When a Ga atom (bonded to 4 O; 3.69 Å from the defect) at an O vacancy (charge 0; the missing O was bonded to 3 In and 1 Ga; nearest metals In at 1.5 Å, In at 2.1 Å, Ga at 2.5 Å, In at 2.8 Å and Ga at 3.5 Å) in InGaZnO4 in the amorphous phase is calculated with LAK on r2SCAN geometries (remark: such values missed their lab check; a learned potential made the glass), the ⁷¹Ga C_Q is -12.4 MHz.

We ran RPBE-D3(0) on r2SCAN+rVV10 geometries on atomic hydrogen (one atom) on freestanding 1L 1H-WS2 with one vacancy in the top S sublayer (remark: r2SCAN+rVV10 missed the one such barrier measured; partly strain, at r2SCAN+rVV10's lattice constant) and found that its barrier to pass through the sheet from where it lands (from above) is 2.22 eV, its barrier to pass through the sheet from where it lands (from below) is 0.66 eV, its energy at the permeation saddle point (free-atom limit taken as zero) is -0.16 eV and its energy relative to ½ H2 (at the transition state for passing through) is 2.13 eV.

We ran PBEsol + Boltzmann transport with a constant relaxation time on LuNi2 Laves phase (r2SCAN structure) (remark: the same calculation in r2SCAN missed its lab check on Hall coefficients for a constant mean free path) and found that its ordinary Hall effect (OHE) coefficient at 295 K (weak field, negative for electrons) is 3.15 ×10⁻¹⁰ m³/C.

We ran rev-vdW-DF2 on nitrogen incorporated substitutionally at one site in the highest atomic plane of the stepped molybdenum (321) surface (N relaxes off the site) (remark: metastable, as the impurity lies lower away from the site) and found that its height h of N above the top atoms of the bare surface is -0.17 Å, its N displacement from the ideal lattice site is 1.41 Å, its d_min(N–Mo) is 2.03 Å, its Bader charge on N is -1.27 e and its maximum atomic displacement d_max in the host is 0.30 Å.

We ran RPBE on rev-vdW-DF2 geometries on one Ru atom on free-standing pristine monolayer 1H-NbS2 (remark: not checked against measurements) and found that its penetration barrier through the sheet from the landing site is 1.96 eV and its barrier to cross the sheet from its most stable binding site is 2.96 eV.

When the reaction Si-F + H2O → Si-OH + HF of one molecule with one Si-F bond in amorphous fluorinated silicon oxide (SiOF) with 7 at.% fluorine (simulation cell Si36F8O68) (at one 1.58 Å bond picked as typical, with the attacked Si bonded to F at 1.58, O at 1.60, O at 1.61 and O at 1.61 Å, and the leaving F to 1 Si) is calculated with PBE0-D3(BJ) on r2SCAN+rVV10 geometries (remark: the glass is a bond-switching model), the calculated Γ-point band gap of the cell before the molecule is introduced is 8.47 eV, the calculated zone-centre energy gap of the cell before the neighbouring molecule reacts is 8.16 eV, the calculated transition-state band gap at Γ is 8.36 eV and the calculated zone-center band gap of the reacted supercell is 8.44 eV.

When the reaction OH* + BuSH → SBu* + H2O (BuSH = butanethiol) on a-SiO2 (4.1 OH/nm²) (1.45 nm² cell) is calculated with ωB97M-V//r2SCAN+rVV10 with a CCSD(T) cluster correction (remark: r2SCAN+rVV10 missed its lab check on barriers; one patch of a glass that a learned potential made; the slab has a lower form), the ΔETS (vs. separated reactants) is 0.90 eV.

We ran r2SCAN+rVV10 on Co(MeCp)2 adsorbed on hydroxylated α-Al2O3(0001), with 15.3 bridging OH per nm² (coverage 0.73 per nm², intact) (remark: not checked against measurements) and found that its adsorption energy, negative when adsorption is favourable is -0.81 eV.

When the gas-phase reaction Co(vtms)(CO)2(NO) → Co(CO)2(NO) + SiMe3(vinyl) (vtms: vinyltrimethylsilane) is calculated with PBE0-D3(BJ), the shortest Co-C distance to the leaving group in the reactant geometry is 2.133 Å, the longest Co–C distance to the leaving group in the reactant is 2.148 Å, the sum of Wiberg-Mayer bond orders to the leaving ligand is 0.54, the QTAIM charge of the leaving ligand in the reactant is -0.03 e and the vertical bond dissociation energy, electronic energy only is 157 kJ/mol.

When the Co + W system (two neutral atoms in free space) (lowest electronic state found, head-on collision, by centre-of-mass energy) is calculated with scalar-relativistic LDA (remark: not checked against measurements; lacks spin-orbit coupling, which matters here), the r_min at 1 eV is 1.531 Å, the r_min at 3 eV is 1.487 Å, the r_min at 10 eV is 1.386 Å, the r_min at 30 eV is 1.241 Å and the r_min at 100 eV is 1.040 Å.

When one F atom replacing one O atom in amorphous In-Zn oxide (In:Zn atomic ratio 1:3) (at an O site originally bonded to Zn at 1.93 Å, Zn at 1.96 Å, In at 2.17 Å, Zn at 2.19 Å) is calculated with HISS (remark: a learned potential made the glass; not checked against measurements; one site in one model), the energy of reaction of ½F2 with the oxygen vacancy of charge 0 to give a filled site of charge +1 (Fermi level at the bottom of the conduction band, negative if energetically favourable) is -5.02 eV and the energy of reaction of ½F2 with the oxygen vacancy of charge +2 to give a filled site of charge +1 (Fermi level at the bottom of the conduction band, negative if energetically favourable) is -5.07 eV.

When an O atom (bonded to 2 In and 1 Ga; 2.26 Å from the defect) at an O vacancy (charge +2; the missing O was bonded to 1 In and 2 Ga; nearest metals Ga at 2.3 Å, In at 2.5 Å, Ga at 2.6 Å, In at 3.1 Å and In at 3.6 Å) in a-InGaZnO (In:Ga:Zn = 2:1:1) is calculated with DFT-r2SCAN (remark: such values missed their lab check; a learned potential made the glass), the ¹⁷O quadrupolar coupling constant C_Q is 5.66 MHz and the asymmetry parameter of the nuclear quadrupole interaction is 0.57.

We ran r2SCAN molecular dynamics on one impact of a neutral 25 eV Ar atom on Si(100)-(2×1), with one F on each dimer atom (incident along the normal, aimed at a point 0.1 Å from the highest Si atom, on a line that passes 0.59 Å from F 1.5 Å above the top and 0.10 Å from Si at the top, slab at 0 K, depths below the host's highest atom, negative above it) (remark: one trajectory, not a mean) and found that its slab KE at t = 289 fs is 9.44 eV and its slab KE at t = 415 fs is 6.41 eV.

We ran B2GP-PLYP-D3(BJ)//ωB97X-D3(BJ) on the vapor-phase elimination of atomic I from TaI3 to give TaI2 (remark: not checked against measurements; a ground state's spin is unsure) and found that its energy required to break the bond at T = 0 K is 3.50 eV.

When interstitial iron (Fe_i) in C (space group Fd-3m, No. 227) (charge -1, 1 unpaired electron) is calculated with PBEsol (partly with r2SCAN force constants) + T-matrix (remark: not checked against measurements; leaves out scattering by the defect's spin or reorientation; rough, as its spin state depends on the k-points; sensitive to a small gap between the defect's levels), the frequency of resonant phonon scattering is 4.9 THz.

When the gas-phase dissociative electron attachment e⁻ + NbO(NH2) → Nb(NH2) + O⁻ is calculated with r2SCAN-D4//ωB97X-D3(BJ) (remark: not checked against measurements), the reaction threshold energy from thermochemistry at 0 K is 5.83 eV.

We ran r2SCAN-D4//ωB97X-D3(BJ) on the gas-phase dissociative electron attachment e⁻ + ClF4 → ClF3⁻ + F (remark: not checked against measurements) and found that its reaction threshold energy from thermochemistry at 0 K is -2.54 eV.

When SiCl2N(C(CH3)(NCH(CH3)2))(CH(CH3)2)* on Co/Si-terminated CoSi2(110) is calculated with rev-vdW-DF2, the d_max(Si-Cl) within the adsorbate is 2.13 Å.

We ran HSE06 ΔSCF on r2SCAN geometries on a Ga atom (with a share of the trapped electrons; neighbours O at 1.89, 1.98, 2.03 and 2.04 Å; nearest metal Ga at 2.45 Å; 1.5 Å from the defect) at an O vacancy (charge 0; the missing O was bonded to 3 Ga; nearest metals Ga at 1.4 Å, Ga at 1.5 Å, Ga at 2.3 Å, Ga at 3.2 Å and Ga at 3.6 Å) in Ga2O3 in the amorphous phase (remark: not checked against measurements; a learned potential made the glass) and found that its Ga 2p binding energy relative to the average for gallium in the defect-free film is -0.99 eV.

We ran r2SCAN + a Boltzmann size-effect model on Ni3Sb (space group Pmmn) ((011) top surface, current in that plane and perpendicular to [100], single crystal with fully diffuse surfaces, with the a axis shorter than b) (remark: not checked against measurements; its bulk resistivity comes from a calculation that missed its lab check) and found that its square-wire resistivity at 295 K and 5 nm linewidth is 32.2 μΩ cm, its square-wire resistivity at 295 K and 10 nm linewidth is 22.9 μΩ cm and its square-wire resistivity at 295 K and 20 nm linewidth is 18.1 μΩ cm.

When Ca,Ta-codoped polar orthorhombic ZrO2 (Pca2₁) with 3.12% Ca and 6.25% Ta on the cation sites (stress-free, one quasi-random Zr29Ta2CaO64 cell, uniform polarization reversal through the tetragonal structure) is calculated with r2SCAN+rVV10 (remark: not checked against measurements), the polarization reversal barrier is 41.0 meV per formula unit, the ΔE between final and initial polarization states, E_final − E_initial, with dopants kept on their original sites is -3.2 meV per formula unit and the ½ΔP on switching, c-axis component is 53.8 μC cm⁻².

When the reaction Si-N + H2 → Si-H + H-N of one molecule with one Si-N bond in amorphous SiN:H containing 20 at.% hydrogen (modeled as Si44N62H26) (at one 1.71 Å bond picked as typical, with the attacked Si bonded to 4 N, and the leaving N to 3 Si at angles of 117° and 126° to the bond, in the product) is calculated with r2SCAN+rVV10 (remark: the glass is a bond-switching model; the attacked bond doesn't fully break), the partial charge of the attacked silicon from Bader analysis is 3.04 e, the Bader charge of the leaving nitrogen is -2.05 e, the atoms-in-molecules (AIM) net charge of the molecule's attacking hydrogen is -0.69 e and the net atomic charge of the transferred H from Bader analysis is 0.45 e.

We ran DFT-r2SCAN on an O atom (bonded to 1 In, 2 Ga and 1 Zn; 3.19 Å from the defect) at interstitial H (charge +1; as a hydroxyl; nearest metals Zn at 2.5 Å, Zn at 2.7 Å, In at 2.7 Å, Zn at 2.7 Å and Ga at 2.8 Å) in amorphous In-Ga-Zn oxide (In:Ga:Zn = 1:3:6) (remark: such values missed their lab check; a learned potential made the glass; includes a lasting rearrangement of the glass) and found that its ¹⁷O quadrupolar coupling constant C_Q is 2.57 MHz and its asymmetry parameter of the nuclear quadrupole interaction is 0.64.

We ran ωB97M-V//ωB97X-D3(BJ) on the dipolar dissociation (DD) channel e⁻ + TiF(OH) → [OH]⁻ + [TiF]⁺ + e⁻ (gas phase) (remark: not checked against measurements) and found that its reaction threshold energy from thermochemistry at 0 K is 10.31 eV.

When gaseous XeF2 (name: xenon difluoride) is calculated with binary-encounter-Bethe (BEB) theory on Hartree-Fock orbitals with an ωB97M-V threshold (remark: not checked against measurements), the total cross section for ionization by electron impact at 15 eV is 0.368 Å², the total cross section for ionization by electron impact at 20 eV is 1.35 Å², the total cross section for ionization by electron impact at 30 eV is 3.28 Å², the total cross section for ionization by electron impact at 50 eV is 5.22 Å², the total cross section for ionization by electron impact at 70 eV is 5.91 Å² and the total cross section for ionization by electron impact at 100 eV is 6.09 Å².

When an epitaxial Pt film lattice-matched in plane to bare W-terminated WC(0001) (2 monolayers) is calculated with r2SCAN+rVV10, the work function is 5.75 eV, the shortest adlayer–W(substrate) interatomic distance, first adlayer is 2.67 Å, the Bader charge q per atom, first atomic layer is -0.37 e, the abs(ms) per atom in the topmost layer, Hirshfeld partitioning is 0.00 μ_B and the d-band center of the topmost atomic layer (EF = 0) is -1.92 eV.

When one Ni atom on free-standing graphene with a single C vacancy under 2% biaxial tensile strain is calculated with RPBE on r2SCAN+rVV10 geometries (remark: the same calculation in r2SCAN+rVV10 missed its lab check), the binding energy at the most stable site, relative to the free atom (positive = bound) is 6.43 eV, the ΔETS for atom permeation, referenced to the gas-phase atom is -4.79 eV, the relative energy of the deepest site (zero: adatom on pristine sheet) is -5.46 eV and the energy at the through-sheet saddle point with respect to an adatom on the defect-free sheet is -3.81 eV.

We ran PBE0-D3(BJ)/SMD//B3LYP-D4 on the reaction of Si(OH)3(OHf(OH)3) with HCl in water to yield Si(OH)4 and HfCl(OH)3 (undissociated molecules at 1 mol/L in pure water, no explicit solvent) (remark: checked against only a few measurements) and found that its Gibbs free energy of reaction at 25 °C is -30.5 kJ/mol.

We ran LAK on r2SCAN geometries on GaAs (F-43m) with Se on 3.12% of the As sites (6.9×10²⁰ cm⁻³) (periodic array of neutral dopants, at the undoped r2SCAN lattice, no spin-orbit coupling) (remark: not checked against measurements) and found that its number of free electrons donated by each dopant atom is 1.

We ran r2SCAN+rVV10 on the band of the Si-C stretch of CH bonded to C and Si (mixed with the motion of the slab's own bonds; 2 modes per cell) at the reacting site after the step C2H2(g) → C2H2* (at the two atoms of one dimer (bare Si and bare Si)) on otherwise H-covered 3C-SiC(001)-2×1 (1.5 nm² cell) (remark: the product may have lower forms) and found that its mean length of the bonds involved in the stretch is 1.900 Å and its Cartesian interatomic force constant along the bond is 13.0 eV/Å².

When an O atom (bonded to 1 Ga and 2 Zn at 1.79 to 2.05 Å) in amorphous In-Ga-Zn oxide (In:Ga:Zn = 3:1:2) (defect-free, quenched sample 4) is calculated with r2SCAN with semicore states (remark: such values missed their lab check; a learned potential made the glass), the ¹⁷O quadrupolar coupling constant C_Q is -2.23 MHz.

We ran CCSD(T)//ωB97X-D3(BJ) on the gas-phase dissociative ionization e⁻ + GaCl2(OMe) → GaCl(OMe)⁺ + Cl + 2 e⁻ (remark: not checked against measurements) and found that its reaction threshold energy from thermochemistry at 0 K is 12.00 eV.